formula & system & functional & remark & result \\
\hline
In-Ga-Zn oxide (amorphous, 2:3:1 metal atomic ratio) & O atom (bonded to 2 In and 1 Ga; 2.81 Å from the defect) at an O vacancy holding one H (charge -1; as H on metal; the missing O was bonded to 2 In, 1 Ga and 1 Zn; nearest metals In at 2.1 Å, Zn at 2.1 Å, Ga at 2.3 Å, In at 2.9 Å and Ga at 3.4 Å) & r2SCAN & not checked against measurements; a learned potential made the glass; it may ionize in a larger cell; metals trap two of the electrons, and in HSE06 such forms are almost never as stable as charge +1; without the cell's charged background, about 0.2 eV higher per unit of positive charge; with the core hole its sign may differ & initial-state contribution to the O 1s binding energy shift from the average over O atoms in the defect-free film -0.05 eV; initial-state O 1s core-level shift (CLS) from the same atom's binding energy in the pristine structure 0.09 eV \\
initially bare Si0.5Ge0.5(100), with buckled dimers (p(2×2)), after adsorbing 4.9 Cl per nm² & removal of one surface atom as GeCl4(g), 1.23 nm² cell & r2SCAN+rVV10 & not checked against measurements; an upper bound; one random arrangement of the alloy & ΔE$_{rem}$ (minimum over sites found, any ligands supplied by the surface) 6.87 eV \\